crystal & symmetry & case & theory & result \\
\hline
HgNa2I4 & I-4 & +1% biaxial strain parallel to (001) & DFT-PBEsol & directional harmonic mean hole mass ⟨1/m_h*⟩⁻¹ 0.829 m_e; strain energy 0.169 meV per atom; ⟨σ_∥⟩ (tension positive) 0.057 GPa \\
AlInSc2O6 & R3 & +1% biaxial strain parallel to (0001) & DFT-HSE06 & theoretical bandgap 5.4 eV \\
AlHgEu2 & Fm-3m & - & DFT-r2SCAN & ⟨v_F⟩ 2.279 10⁵ m/s; largest local spin magnetic moment μ_spin 6.502 μB \\
ordered Ge0.0625Si0.9375 & Amm2 & -2.4% biaxial strain parallel to (010) & DFT-PBEsol & theoretical bandgap 0.0 eV \\